## hydroxylated α-cristobalite SiO2(101) (single silanols, 4.9 OH/nm²), band of the rock of CH3 bonded to C (mixed with the Si-O stretch of O bonded to Mo and Si; Mo-O stretch of O bonded to Mo and Si; the lower in wavenumber of 2 such; one mode per cell) at the reacting site after the step O-MoCl4* + AlEt3 → O-MoEtCl3* + AlEt2Cl (earlier: MoCl5 binds at O-H and loses Cl as HCl), slab model with a cell area of 1.6 nm²
DFT-PBEsol results
remark: not checked against measurements; another conformer than in r2SCAN+rVV10; the product may have lower forms
out-of-plane IR intensity per cell: 45 km/mol

## the reactant complex of the gas-phase protolysis ZrCl4 + PH3 → Zr(PH2)Cl3 + HCl, singlet
ωB97X-D3(BJ) results
distance between the Zr and Cl atoms whose bond is broken in the reaction: 2.35 Å
Mayer bond order of the Zr–Cl bond broken in the reaction: 1.05
distance between the H and P atoms whose bond is broken in the reaction: 1.41 Å
Mayer bond order of the H–P bond broken in the reaction: 0.95
d(Zr–P) for the bond formed by the reaction: 2.80 Å
Mayer bond order (MBO) of the Zr–P bond created during the reaction: 0.45

## the gas-phase dissociative ionization e⁻ + In(NMe2) → In + NMe2⁺ (rearranged) + 2 e⁻
ωB97M-V//ωB97X-D3(BJ) results
remark: not checked against measurements
thermochemical reaction threshold ΔE(0 K): 8.18 eV

## hydroxylated MgO(111) with 3.3 of its 13.1 bridging OH groups per nm² replaced by F, reaction OH(surface) + HF(g) → F(surface) + H2O(g), in-plane supercell area: 0.92 nm2
r2SCAN+rVV10 results
remark: not checked against measurements
mean energy of reaction for building up this coverage from zero: -0.90 eV
mean energy change of the reaction on going from 1.1 nm⁻² to this coverage: -0.89 eV

## Co grain-boundary diffusion in fcc Ir along the Σ5 (310)[001] symmetric tilt boundary
DFT-PBEsol results
remark: the same calculation in r2SCAN missed its lab check
migration energy of the Co interstitial or interstitialcy along [001]: 1.39 eV
migration energy of the Co interstitial or interstitialcy along [1-30]: 1.87 eV

## H-passivated InN(000-1), reaction Mg(C5H5)2(g) + H* → MgC5H5* + C5H6(g) (exchange with a surface group; the molecule's C atom bonds to the surface group's H atom, and the rest of the molecule stays on the surface) at a surface N atom, 75% H coverage of the top-layer atoms, lateral cell area 1.30 nm²
transition-state theory on rev-vdW-DF2//r2SCAN+rVV10 results
remark: not checked against measurements; a lower path may exist; the saddle may be that of another motion
base-10 logarithm of the rate constant (s⁻¹) at 400 °C, with the adsorbed state as the initial state: 3.8
base-10 logarithm of the rate constant (s⁻¹) at 550 °C, with the adsorbed state as the initial state: 5.5
base-10 logarithm of the rate constant (s⁻¹) at 700 °C, with the adsorbed state as the initial state: 6.6

## CH2CN adsorbed on Ni/Si-terminated NiSi(111) precovered with 2.6 Ni per nm², 1.16 nm² cell
rev-vdW-DF2 results
remark: this method missed its lab check on clean surfaces
ΔE_form with CH4, NH3 and H2 gases as the energy reference: 2.53 eV
shift in adsorption energy vs. the clean surface (positive if weaker): 0.53 eV

## a-In-Zn-O (cation ratio In:Zn = 5:1), O atom (bonded to 2 In and 1 Zn; to 3 In and 1 Zn without the defect; 3.96 Å from the defect) at an O vacancy (charge +2; the missing O was bonded to 2 In and 1 Zn; nearest metals Zn at 2.3 Å, In at 2.5 Å, In at 2.9 Å, Zn at 3.2 Å and In at 3.2 Å)
HSE06 on r2SCAN geometries results
remark: such values missed their lab check; a learned potential made the glass
¹⁷O C_Q: -4.19 MHz

## B3 aluminum phosphide, rhodium atom occupying an aluminum lattice site (RhAl)
DFT-HSE06 results
zero-phonon line for electron capture in charge state +1: 1.56 eV
structural relaxation energy after a defect of charge +1 captures an electron: 0.29 eV
average phonon energy ⟨ħω⟩ for electron trapping at a defect of charge +1: 33 meV
lower limit of the Huang-Rhys parameter for electron capture at q = +1: 8.6
classical barrier for nonradiative electron capture in the +1 charge state: 1.40 eV
free-to-bound emission peak (radiative electron capture, initial q = +1): 1.27 eV

## H_i in a-In-Si-O (In:Si = 14:1)
HISS results
remark: a learned potential made the glass; the activation energy is too high, to judge by measurements on In-Ga-Zn oxides
standard deviation over samples of the barrier to long-range migration out of the deepest site, charge state +1: 0.19 eV

## rearranged form of bare β-Si3N4(0001), one impact of a neutral 50 eV Ar atom, incident at 30° from the normal, on a line that passes 0.99 Å from N 1.7 Å below the top and 1.98 Å from Si 1.9 Å below the top, slab at 0 K
r2SCAN molecular dynamics results
remark: not checked against measurements; one trajectory, not a mean
kinetic energy of the reflected argon atom: 4.96 eV
ratio of outgoing to incoming kinetic energy for scattered argon: 9.9 %
θ_out of reflected Ar w.r.t. the surface normal: 13 °
change in flight direction of the Ar projectile on reflection: 149 °

## Si2N2O [Cmc21], P on Si's site next to P on Si's site, charge -1, spin 1/2, about C1 symmetry
DFT-HSE06 results
remark: this charge is never the stable one
N↑ − N↓ summed over all N atoms: 0.12 electrons
N↑ − N↓ summed over all O atoms: 0.14 electrons
N↑ − N↓ summed over all P atoms: 0.68 electrons
N↑ − N↓ summed over all Si atoms: 0.05 electrons

## fluorinated monoclinic HfO2(-111) surface (18.3 F/nm²), surface Hf atom (bonded to 3 O and 4 F, and to C of the adsorbate; 2.2 Å below the adsorbate-free surface's top heavy atom) beside intact adsorbed AlMe3, adsorbate coverage of 0.76 per nm²
r2SCAN ΔSCF on r2SCAN+rVV10 geometries results
remark: its lab check passed, but had no case like this; the surface is metastable, as it has a lower form; partly dissociated, with a bond stretched by over 18%; its calibration, in a metal, may not carry over; at best metastable, as a reacted form is lower; a bond of the surface opens; less sure, as electrons probably drifted into a level that the hole pulls down; less sure for a transition metal in a compound
Hf 4f7/2 BE (vs. E_vac of the adsorbate-free surface, one-point calibration to experiment): 24.35 eV

## ordered In0.25Al0.75P [P-43m], tungsten atom occupying an indium lattice site (WIn), chemically ordered alloy
r2SCAN with HSE06 band edges results
remark: a further charge may be stable
lowest stable charge state: -1 e

## a-InGaZnO4 (cooling rate 270 K/ps), Zn atom (bonded to 4 O; 2.54 Å from the defect) at interstitial H (charge +1; as a hydroxyl; nearest metals Ga at 2.4 Å, Zn at 2.5 Å, Ga at 3.2 Å, Ga at 3.3 Å and In at 3.4 Å)
LAK on r2SCAN geometries results
remark: such values missed their lab check; a learned potential made the glass
⁶⁷Zn quadrupolar coupling constant C_Q: -23.3 MHz

## the first transition state in the aqueous oxidation of the Si-Si bond of Si(SiH3)F2-SiH3 (a cluster model of silicon) by H2O2, 6 further explicit waters, etchant at 1 mol/L, multistep oxidation; at this point: Si-O forms and H transfer
ωB97M-V/SMD//B3LYP-D4 results
Wiberg bond index of the Si–Si bond to the leaving group: 0.91
intrinsic atomic orbital (IAO) charge on the Si center: 1.16 e
partial charge on the leaving silicon from intrinsic atomic orbital analysis: 0.32 e
bond order (Wiberg) of the nascent Si–O bond: 0.36

## amorphous SiOCN (hydrogen content 11 at.%, cell composition Si40O40N18C10H14), reaction Si-C + HCl → Si-Cl + H-C of one molecule with one Si-C bond, for one 1.98 Å Si–C bond selected for low transition-state energy, attacked Si coordinated by 3 O and 1 C, leaving C by 2 H and 2 Si, at 101°, 102° and 140° to the breaking bond
transition-state theory on r2SCAN+rVV10 results
remark: not checked against measurements; the glass is a bond-switching model; may be several orders of magnitude too high; a higher saddle may lie on the way; no tunnelling or back reaction
log10 of the reaction rate constant k in s⁻¹ at 25 °C, starting from the molecular precursor state beside the bond: 2.1

## polar orthorhombic Hf0.5Zr0.5O2 (space group Pca2_1) with 6.25% of the cations replaced by Al and 6.25% by Ta, +2% biaxial strain relative to the polar phase's (001) plane, lowest-energy orientation for this phase, one Hf14Zr14Al2Ta2O64 SQS cell
r2SCAN+rVV10 results
average AIM (Bader) charge of Al: 2.60 e
average AIM (Bader) charge of Hf: 2.73 e
average AIM (Bader) charge of Zr: 2.69 e
average AIM (Bader) charge of Ta: 3.04 e
average AIM (Bader) charge of O: -1.36 e

## first transition state in the aqueous oxidation of the Si-Si bond of Si(OH)-Si at a corner of a ten-atom cage cut from silicon and capped with H, as on a (111) face (a cluster model of silicon) by H2O2 with HCl, 3 further explicit waters, etchant at 1 mol/L, its parts already together, multistep oxidation; at this point: Si-O forms and H transfer
B3LYP-D4/C-PCM results
Si(central)–Si(leaving) bond length: 2.365 Å
abs(ν_imag): 159 cm-1
internuclear distance of the nascent Si–O bond: 2.071 Å
forming bond–leaving group bond angle: 82 °

## the aqueous cleavage of the Si-N bond of Si(NHSiH3)(OH)2-NHSiH3 (a cluster model of silicon nitride) by two HF, 3 further explicit waters, etchant at 1 mol/L, its parts already together, an alternative to the lowest path found, associative path
LC-ωPBE-D3(BJ)/SMD//B3LYP-D4 results
remark: this method missed its lab check; ωB97M-V's Si-N barriers are far below those from measured etch rates
free energy of activation ΔG_act (25 °C, max. rise from reactants or any prior minimum): 50.3 kJ/mol

## 2H-aluminum nitride, germanium–titanium complex (GeAl–TiAl), charge +1, spin 1/2, about Cs symmetry, nucleus: Ti with 4 N at 1.95 to 2.11 Å, part of the defect and with the most spin
DFT-HSE06 results
remark: transition-metal guests' couplings missed their lab check; the orbital term is left out, and may be large
A_dip(⁴⁷Ti) (A∥ = A_iso + 2A_dip): 15.6 MHz

## polar orthorhombic ZrO2 (space group Pca2_1) with 3.12% of the cations replaced by Ba and 6.25% by Ta, zero pressure, single Zr29Ta2BaO64 SQS realization, uniform (no nucleation or domain walls) switching through the tetragonal phase
r2SCAN+rVV10 results
remark: this method missed its lab check; real films switch at far lower fields
intrinsic coercive field for forward switching, from the steepest slope of the energy path: 12.1 MV/cm
intrinsic Ec from the steepest slope of the path (backward): 9.0 MV/cm

## RuTi [Pm-3m], N migration by the interstitial mechanism, under 1 bar of N2, as if the solution stayed dilute and no compound formed
r2SCAN + harmonic transition-state theory results
remark: not checked against measurements
log10 permeability in atoms/(m·s) at 400 °C: 4.5
log10 permeability in atoms/(m·s) at 800 °C: 9.7

## ligand-exchange pathway from MoO2(C2H5)Cl + Zn(C2H5)2 to MoO2(C2H5)2 + Zn(C2H5)Cl in the gas phase
ωB97X-D3(BJ) results
length of the newly formed Mo–C bond in the first product: 2.10 Å
Mo–C Mayer bond order in the first product (new bond): 0.99
Hirshfeld charge q(Mo) in the first product: 0.87 e
Zn–Cl internuclear separation for the new bond in the second-listed product: 2.11 Å
Mayer bond order between the newly bonded Zn and Cl atoms in the second product: 1.02
Hirshfeld charge on Zn in the second product: 0.50 e

## a-In-Zn-O (cation ratio In:Zn = 2:1), O atom (bonded to 4 In; 3.06 Å from the defect) at interstitial H (charge -1; as a hydroxyl; nearest metals In at 2.4 Å, In at 2.7 Å, In at 2.7 Å, In at 3.3 Å and In at 3.4 Å)
DFT-r2SCAN results
remark: such values missed their lab check; a learned potential made the glass; it may ionize in a larger cell; metals trap two of the electrons, and in HSE06 such forms are almost never as stable as charge +1
¹⁷O C_Q: 0.67 MHz
ηQ: 0.46

## nickel disilicide [Fm-3m], Ti_i diffusion
RPBE on r2SCAN geometries results
remark: not checked against measurements; a lower path may be missing
3D migration barrier: 4.33 eV
highest saddle-point energy along the Ti diffusion path relative to bulk Ti: 3.79 eV

## In_Mg-doped MgZnO2 (Pmc21) at 6.25% site fraction, 1.3×10²¹ In/cm³, neutral dopants arranged periodically in an ordered alloy, fixed undoped r2SCAN cell, without spin-orbit interaction
TASK on r2SCAN geometries results
remark: not checked against measurements; the Fermi level is uncertain
Fermi level position above the CBM: 0.832 eV

## gaseous Hf(OMe)4(PH3), name: tetramethoxo(phosphine)hafnium
binary-encounter-Bethe (BEB) theory on G0W0 levels//ωB97X-D3(BJ) results
remark: not checked against measurements
maximum total electron-impact ionization cross section: 29.7 Å²
energy of the electron-impact ionisation cross-section maximum: 77 eV

## Ti2N [P42/mnm], In on Ti's site
PBEsol on r2SCAN geometries results
remark: not checked against measurements
solution energy of In relative to bulk In and bulk Ti: 3.93 eV

## Al on Si's site with added H near the interface of nitrided SiO2 on 4H-SiC(11-20), interface 1, depth 2.1 Å on the 4H-SiC side
DFT-HSE06 results
remark: one site in one model; its depth differs with its charge
M_tot (spin) for charge state 0: 0.00 μ_B

## a-In–Ga–Zn–O with cation ratio In:Ga:Zn = 3:2:1, O atom (bonded to 1 In and 2 Ga; 2.77 Å from the defect) at an O vacancy (charge 0; the missing O was bonded to 2 In and 1 Ga; nearest metals In at 1.7 Å, In at 1.9 Å, Ga at 2.6 Å, Ga at 3.1 Å and Ga at 3.4 Å)
LAK on r2SCAN geometries results
remark: such values missed their lab check; a learned potential made the glass
¹⁷O C_Q: 5.45 MHz

## Mo(110)/m-HfO2(010)/Mo(110) stack with 5.6 extra O atoms per nm², O atom (bonded to 1 Mo at 2.01 Å and 2 Hf at 2.03 to 2.05 Å; 2.9 Å from the defect's centre; 1.9 Å into the monoclinic HfO2(010) from the electrode's outer plane) at N on O's site (1.7 Å into the monoclinic HfO2(010) from the electrode's outer plane) in a stack
PBEsol ΔSCF on r2SCAN geometries results
remark: atoms' shifts narrowly missed their lab check; one small model of the interface; the shift's zero is unsure by a few tenths of an eV
O 1s core-level binding-energy shift ΔEB from the mean peak position 3 to 5.5 Å from the metal in monoclinic HfO2(010) with the defect absent: -0.97 eV
initial-state contribution to the O 1s core-level shift relative to the average line 3 to 5.5 Å from the metal in defect-free monoclinic HfO2(010): -0.55 eV
total minus initial-state O 1s binding-energy shift, both referenced to the average 3–5.5 Å from the metal in monoclinic HfO2(010) without the defect: -0.42 eV